Computed values

crystal, space group, case, method, remark, result
TlCl2Br, Cm, "sheet, 2 layers", r2SCAN+D3(BJ), -, cleavage energy 0.18 J/m^2
BaCuSeF, P4/nmm, "(100) surface, 4.2 Å film", r²SCAN, -, electron affinity 2.36 eV
RuLiO3, R-3c, -, HSE, doubtful: it includes the strain energy of another functional's geometry, formation enthalpy -1.12 eV per atom
Fe3V2S4, Cm, -, PBEsol+DMFT, -, computed band gap Eg 0.00 eV
Al2MgSe4, I-4, "Sb substitutional on Se (SbSe), 1 in every 20 substituted", r²SCAN, -, unit cell dimension a 5.802 angstrom; c-axis length 10.82 angstrom; average distance from the dopant site to its 3 nearest neighbors 2.668 angstrom; change in cell volume per atom 1.698 %
Ni5Pt4, C2/m, -, HSE, doubtful: it includes the strain energy of another functional's geometry, formation enthalpy -0.26 eV per atom
Ni4Pd, -, "slab model of the (100) surface, approx. thickness: 7 Å, orientation: {211} (parent cubic basis), substitution: Pt for outermost Ni", r²SCAN, doubtful, work function φ 5.13 eV
AlFeCu2O4(10-10), P-3m1, 4.9 Å thick film, HSE, doubtful: this k-mesh is coarse for a metal, electron affinity 3.95 eV
La4MgCaSe5S, Pm, -, PET-OMat-S (machine-learned potential), -, formation enthalpy -1.84 eV per atom
Mo2NbS5Se, Cm, "2D sheet, 1-layer", r2SCAN+D3(BJ), -, cleavage energy 0.48 J/m^2
PdRhAs, -, "slab model of the (100) surface, ca. 8 Å thick, in the ordered crystal's own setting", r²SCAN, -, work function φ 4.64 eV
Co4PdPt4Ni4, I4/m, -, GGA-PBEsol, -, formation enthalpy -0.04 eV per atom